Computed values

Calculations on CaAuAs in P6₃/mmc (temperature: 300) with scattering in proportion to the density of states in r²SCAN with spin-orbit coupling yield a S (undoped, T = 300 K, τ⁻¹ ∝ DOS) of 10 μV/K.